Computed values

With r²SCAN, we obtain for the (001) surface plane of Ga₂SrAs₂ (P2/m) (SrGa termination above As and, on the other side, Ga termination above As and Sr) an averaged surface energy E_surf of 0.49 J/m2 and a half the trace of the mean surface stress tensor (tensile positive) of 0.2 N/m.

With r²SCAN, we obtain for the (110) surface plane of stannite SnHgCu₂Se₄ (I4̄2m) (HgSnSe₂ termination above Cu₂Se₂ and, on the other side, Cu₂Se₂ termination above HgSnSe₂) an averaged surface energy E_surf of 0.39 J/m2 and a half the trace of the mean surface stress tensor (tensile positive) of 0.6 N/m.

With r²SCAN, we obtain for the (001) surface plane of ZnCdMg₁₄O₁₆ (Pmmm) (Mg₄O₄ termination above Mg₄O₄ and Mg₄O₄ and, on the other side, Mg₂CdZnO₄ termination above Mg₄O₄) an averaged surface energy E_surf of 0.89 J/m2, an offset of the empty surface band minimum below the bulk CBM of 1.39 eV and a half the trace of the mean surface stress tensor (tensile positive) of 3.7 N/m.

With r²SCAN, we obtain for the (101) surface plane of Al₃AuFe₂ (P4/mmm) (half a plane of Al termination above AuAl and, on the other side, half a plane of Al termination above Fe) an averaged surface energy E_surf of 1.71 J/m2 and a half the trace of the mean surface stress tensor (tensile positive) of 2.2 N/m.

With r²SCAN, we obtain for the (001) surface plane of MgSiAsP (Cc) (half a plane of MgSi termination above AsP) an averaged surface energy E_surf of 1.06 J/m2, an energy of occupied surface states above the valence band maximum of 0.20 eV, an offset of the empty surface band minimum below the bulk CBM of 0.30 eV and a half the trace of the mean surface stress tensor (tensile positive) of 1.2 N/m.

With r2SCAN+rVV10, we obtain for the (001) surface of Na(CH4ON2)Cl·H2O (C2) (ending in H over O and, on the other side, ending in H2Cl over N) an averaged surface energy E_surf of 0.29 J/m2, an energy of occupied surface states above the valence band maximum of 0.15 eV, an offset of the empty surface band minimum below the bulk CBM of 0.16 eV and a half the trace of the mean surface stress tensor (tensile positive) of 0.4 N/m.

With r²SCAN, we obtain for the (100) surface plane of Heusler MnRu₂Ge (2 Ru termination above MnGe and, on the other side, MnGe termination above 2 Ru) an averaged surface energy E_surf of 2.59 J/m2 and a half the trace of the mean surface stress tensor (tensile positive) of 1.9 N/m.

With r²SCAN, we obtain for the (111) surface plane of Mo₄GaTe₄Se₄ (F4̄3m) (Mo termination above 3 Se and, on the other side, Ga termination above Se) an averaged surface energy E_surf of 0.61 J/m2 and a half the trace of the mean surface stress tensor (tensile positive) of 0.2 N/m.

Calculations on the (101̄0) surface plane of Al₂TbSi₂ (P3̄m1) (Tb termination above AlSi and, on the other side, AlSi termination above AlSi) with r²SCAN yield an averaged surface energy E_surf of 1.17 J/m2 and a half the trace of the mean surface stress tensor (tensile positive) of 0.6 N/m.

Calculations on the (110) surface plane of PdBa₂O₃ (Immm) (Ba₂PdO₂ termination above O and, on the other side, O termination above Ba₂PdO₂) with r²SCAN yield an averaged surface energy E_surf of 0.89 J/m2 and a half the trace of the mean surface stress tensor (tensile positive) of 0.8 N/m.

Calculations on the (111) surface plane of AlY₃N (Pm3̄m) (N termination above Y₃Al and, on the other side, Y₃Al termination above N) with r²SCAN yield an averaged surface energy E_surf of 1.59 J/m2 and a half the trace of the mean surface stress tensor (tensile positive) of 0.2 N/m.

Calculations on the (101̄1) surface plane of Ga₄YLi (P6̄m2) (half a plane of Li termination above Ga) with r²SCAN yield an averaged surface energy E_surf of 1.12 J/m2 and a half the trace of the mean surface stress tensor (tensile positive) of 1.1 N/m.

With r²SCAN, we obtain for the (101̄0) surface plane of GaTi₃C₂ (P6₃/mmc) (TiGa termination above TiC and, on the other side, TiC termination above TiC) an averaged surface energy E_surf of 3.16 J/m2 and a half the trace of the mean surface stress tensor (tensile positive) of 0.6 N/m.

Calculations on the (101̄1) surface plane of Sn₃Zr₅P (P6₃/mcm) (ZrSn termination above ZrSn and Zr and, on the other side, Zr₂P termination above ZrSn) with r²SCAN yield an averaged surface energy E_surf of 1.62 J/m2 and a half the trace of the mean surface stress tensor (tensile positive) of 1.4 N/m.

With r2SCAN+rVV10, we obtain for the (001) surface plane of In₄CuAg₃Te₈ (P4̄) (half a plane of AgIn termination above 2 Te, AgIn, 2 Te and CuIn) an averaged surface energy E_surf of 0.56 J/m2 and a half the trace of the mean surface stress tensor (tensile positive) of 0.9 N/m.

Calculations on the (001) surface plane of Ti₆Sr₂O₁₃ (C2/m) (Sr (out of SrTi) termination above O and, on the other side, O termination above Ti (out of SrTi) and O) with r2SCAN+U yield an averaged surface energy E_surf of 1.09 J/m2, an offset of the empty surface band minimum below the bulk CBM of 0.40 eV and a half the trace of the mean surface stress tensor (tensile positive) of 0.8 N/m.